{"compound": "ZrSeTe", "space_group": "#10", "method": "LDA", "remark": "doubtful: it includes the strain energy of another functional's geometry", "energy relative to the ordered C2/m structure [meV per atom]": 4.993}
{"compound": "Sb₂SSe₂", "space_group": "#164", "method": "TM", "remark": "doubtful: it includes the strain energy of another functional's geometry", "formation energy per atom [eV per atom]": -0.29}
{"compound": "C10H8BrN3O2", "space_group": "P21/m", "system": "+2% biaxial strain in the (001) plane, other dimensions held", "method": "GW (G₀W₀@r2SCAN)", "calculated band-gap energy [eV]": 5.04}
{"compound": "intermetallic Mg₅MnPt₆", "space_group": "#71", "method": "HSE06", "remark": "not the ground state", "net magnetic moment μ [μB per atom]": 0.39}
{"compound": "intermetallic Ni₄Cu₃", "space_group": "#139", "system": "-0.75% biaxial strain in the (001) plane", "method": "HSE06", "net magnetic moment μ [μB per atom]": 0.44}
{"compound": "intermetallic RuNi₃", "space_group": "#221", "system": "on the lattice of RuPd3", "method": "OFR2", "net magnetic moment μ [μB per atom]": 1.19}
{"compound": "cadmium tin bromide CdSnBr₆", "space_group": "#148", "system": "on the lattice of CdOsBr6", "method": "HSE06", "calculated band-gap energy [eV]": 2.07}
{"compound": "ordered In₀.₂Ga₀.₈P₀.₄As₀.₆", "space_group": "#44", "system": "-3% biaxial strain in the (001) plane", "method": "HSE06", "volume [A^3/atom]": 22.0}
{"compound": "intermetallic WRu₈", "space_group": "#139", "system": "+1.5% shear strain between [001] and [110]", "method": "r2SCAN+D3(BJ)+SOC", "N(E) within ~0.2 eV of E_F [states/eV per atom]": 1.040}
{"compound": "intermetallic Mn₂Fe₄CoNi₅", "space_group": "#25", "system": "+0.5% uniaxial strain along [010]", "method": "PBEsol", "cell length a [angstrom]": 2.444, "lattice constant b [angstrom]": 3.534, "c lattice constant [angstrom]": 14.70, "crystallographic density D_x [g cm⁻³]": 8.966, "average nearest-neighbor distance [angstrom]": 2.425, "shortest Co–neighbor distance in the first coordination shell [angstrom]": 2.393}
{"compound": "sodium copper indium selenide NaCuIn₂Se₄", "space_group": "#40", "method": "PBEsol", "R(589 nm) [%]": 25.55, "RI at 589 nm": 2.933, "extinction coefficient at 589 nm": 0.537, "RI at 193 nm": 1.918, "extinction coefficient at 193 nm": 1.935}
{"compound": "lead beryllium sulfide Pb₃BeS₄", "space_group": "#123", "method": "r2SCAN", "calculated E_g (direct) [eV]": 0.490}